Simulation summary

Calculations on rhombohedral BaTiO₃ [No. 160] (-2.4% isotropic strain within the (0001) plane) with PBE yield a computed smallest valence-to-conduction band gap at the same k-point of 2.625 eV. In experiments on unstrained BaTiO3 (tetragonal, P4mm), the smallest direct gap is 3.05 eV (single crystal, 298 K, from k^2 extrapolation, optical absorption edge).